Computed values

Compound & Case & Method & Remark & Result \\
\hline
cyclo[CCCHCHCHCH]* → CCHCHCHCHC* on Ru(0001) & - & harmonic transition-state theory on optB88-vdW//rev-vdW-DF2 & the same calculation in rev-vdW-DF2 missed its lab check on barriers & log10 k$_f$(200 °C) in s⁻¹ 4.8; log10 k$_f$(300 °C) in s⁻¹ 6.3; log10 k$_f$(400 °C) in s⁻¹ 7.3; log₁₀ of the backward rate constant k$_b$ (s⁻¹) at 300 °C 0.9 \\
CH$_3$C(O)$_2$CHC(CH)O* dissociation to CH$_3$C(O)$_2$CHC(C)O* + H* at the (110) surface of molybdenum & - & harmonic transition-state theory on RPBE//rev-vdW-DF2 & - & log10 k$_f$(200 °C) in s⁻¹ 3.6; log10 k$_f$(300 °C) in s⁻¹ 5.3; log10 k$_f$(400 °C) in s⁻¹ 6.5; lg(k$_{rev}$/s⁻¹) at 300 °C, site-normalised, unit coverages 2.4 \\
reaction AlH2(acac)* → AlH(acac)* + H* on Ir(111) & acac: acetylacetonate & harmonic transition-state theory on r²SCAN+rVV10//rev-vdW-DF2 & the same calculation in rev-vdW-DF2 missed its lab check on barriers; a bond is so stretched that an adsorbate may be little more than its pieces & log10 k$_f$(200 °C) in s⁻¹ 12.6; log10 k$_f$(300 °C) in s⁻¹ 12.7; log10 k$_f$(400 °C) in s⁻¹ 12.8 \\
CH$_2$NC(CH$_3$)NC* + O* → CHNC(CH$_3$)NC* + OH* on Rh(111) & - & harmonic transition-state theory on optB88-vdW//rev-vdW-DF2 & the same calculation in rev-vdW-DF2 missed its lab check on barriers & log10 of the forward rate coefficient in s⁻¹ per surface site at 200 °C, for unit coverages of the reactants 2.7; log10 of the forward rate coefficient in s⁻¹ per surface site at 300 °C, for unit coverages of the reactants 4.5; log10 of the forward rate coefficient in s⁻¹ per surface site at 400 °C, for unit coverages of the reactants 5.8; lg(k$_{rev}$/s⁻¹) at 300 °C, site-normalised, unit coverages 4.3 \\